Calculated properties

Within vdW-DF2, molybdenum digermanide (Fddd) (at the lattice parameters of TiGe₂) is found to have a density of states within about 0.2 eV of the Fermi level of 0.377 states/eV per atom.

Within r2SCAN+SOC, As2 C2 Nb3 Ta1 (P3m1) is found to have a density of states within about 0.2 eV of the Fermi level of 0.324 states/eV per atom.

Hf1 Ti2 Zn1 (I4/mmm) (at the lattice parameters of Ti₂NbZn) was studied in vdW-DF2, where its density of states within about 0.2 eV of the Fermi level equals 0.927 states/eV per atom and its mean Fermi velocity equals 2.167 10⁵ m/s.

θ-dinickel silicide (P6₃/mmc) was studied in AM05, where its density of states within about 0.2 eV of the Fermi level equals 0.571 states/eV per atom.